{"formula": "molybdenum disilicide (MoSi2)", "sg": "I4/mmm", "case": "unsupported (110) film with a thickness of 2.94 nm, made, 13 atomic layers, with 5.6 H atoms/nm² adsorbed in an ordered layer on the top face", "xc": "r2SCAN meta-GGA", "height of H above the film's highest atom [Å]": 1.68, "shortest distance from adsorbed H to Mo [Å]": 1.74}